Computed values

Crystal, Symmetry, Theory, E_f [eV per atom]
AgAuGaInO4, Pmma, HSE06, -1.13
BCoMo, Pnma, r²SCAN+rVV10, -0.39